Calculated properties

formula & method & N-C separation at the saddle point for the dissociating bond [Å] & rigid-slab imaginary frequency at the first-order saddle point, given as a positive number [cm⁻¹] & q$_{Bader}$(ads) at the TS [e] & zero-point energy correction to the forward activation energy [eV] \\
\hline
elementary step CH$_3$CH(C)NC(CH$_3$)NCH(CH)CH$_3$* + * → CH$_3$CH(C)NC(CH$_3$)N* + CH$_3$CHCH* on Co(0001) & rev-vdW-DF2 & 2.08 & 334 & -1.61 & -0.13 \\
dissociation of adsorbed CH$_3$N(CH$_3$)CH$_2$CHN(CH$_3$)CH$_3$ into adsorbed CH$_3$N(CH$_3$)CH$_2$CH and N(CH$_3$)$_2$ on the Si-terminated CoSi$_2$(111) surface & rev-vdW-DF2 & 2.19 & 111 & -0.86 & -0.11 \\
CH$_3$C(C)NC* → CH$_3$CC* + CN* on Al/Co-terminated CoAl(110) & rev-vdW-DF2 & 1.89 & 403 & -1.63 & -0.04 \\
elementary step CH$_3$NC(CH$_3$)(O)NCH$_3$* + * → CH$_3$NC(CH$_3$)O* + CH$_3$N* on Ir(111) & rev-vdW-DF2 & 1.95 & 363 & -0.65 & -0.05 \\